First-principles data

Formula, Symmetry, Method, Result
KMnO₂, Pmc2₁, r2SCAN+U, density 3.78 g/cm³
Cr₃AlC, Pm-3m, DFT (r2SCAN), density 5.28 g/cm³; cohesive energy 4.36 eV/atom; states at Fermi level 0.39 per eV per atom
Fe(OH)₃·H₂O, Pc, r2SCAN+U+rVV10, density 3.00 g/cm³; energy above competing phases 31 meV/atom
HfNiSi, P-62m, DFT (r2SCAN), density 10.16 g/cm³; energy above competing phases 74 meV/atom; cohesive energy 6.07 eV/atom; states at Fermi level 0.46 per eV per atom
MnNi₃Be₂, P4/mmm, DFT (r2SCAN), density 7.09 g/cm³; energy above competing phases 8 meV/atom; cohesive energy 4.53 eV/atom; states at Fermi level 0.25 per eV per atom
Ag2Ba2Te2S, R-3m, DFT (PBE), density 5.73 g/cm³; energy above competing phases 26 meV/atom; cohesive energy 3.54 eV/atom
BiCuW2O8, P-1, DFT (PBE), density 7.64 g/cm³; energy above competing phases 26 meV/atom; cohesive energy 5.73 eV/atom
Tl₂HgO₂, P-3m1, r2SCAN+rVV10, density 9.57 g/cm³; energy above competing phases 36 meV/atom; cohesive energy 2.83 eV/atom
V₃Mo₃SnSi, R3, DFT (PBE), density 8.18 g/cm³; energy above competing phases 37 meV/atom; cohesive energy 5.59 eV/atom; states at Fermi level 0.48 per eV per atom
Y₄Ir, Pbcm, DFT (r2SCAN), density 6.27 g/cm³; energy above competing phases 30 meV/atom; cohesive energy 5.17 eV/atom; states at Fermi level 0.79 per eV per atom
Sr₃MgHfO₆, R-3c, DFT (r2SCAN), density 5.87 g/cm³; energy above competing phases 89 meV/atom; cohesive energy 5.97 eV/atom
CsKAu2, C2/c, DFT (r2SCAN), density 6.48 g/cm³; energy above competing phases 28 meV/atom; cohesive energy 2.42 eV/atom
RbF·2H2O, Fmm2, DFT (r2SCAN), density 2.63 g/cm³; energy above competing phases 15 meV/atom; cohesive energy 3.58 eV/atom
EuSbO4, P2/c, DFT (r2SCAN), density 7.10 g/cm³; energy above competing phases 44 meV/atom; cohesive energy 4.97 eV/atom
Nb₃AuH₃, Pm-3n, DFT (r2SCAN), density 10.01 g/cm³; energy above competing phases 27 meV/atom; cohesive energy 4.47 eV/atom; states at Fermi level 0.48 per eV per atom
Sr₃Cu₂Zn₂P₄, P-3m1, r2SCAN+rVV10, density 4.78 g/cm³; energy above competing phases -1 meV/atom; cohesive energy 3.78 eV/atom